Calculated properties

At the a search for surface states (r2SCAN) level, GaN (gallium nitride) (remark: may differ on a face or cut of like energy) shows a theoretical surface electronic gap from a semilocal exchange-correlation functional of 2.09 eV.
At the a search for surface states (r2SCAN) level, CuCdAlS3 (Cm) shows a theoretical surface electronic gap from a semilocal exchange-correlation functional of 1.08 eV.
At the a search for surface states (r2SCAN+rVV10, from the crystal's gap and with no slab) level, Ba2SnTe5 (Pnma) (remark: with no slab calculated) shows a theoretical surface electronic gap from a semilocal exchange-correlation functional of 0.00 eV.
According to a search for surface states (r2SCAN), foordite (SnNb2O6) has a theoretical surface electronic gap from a semilocal exchange-correlation functional of 1.93 eV.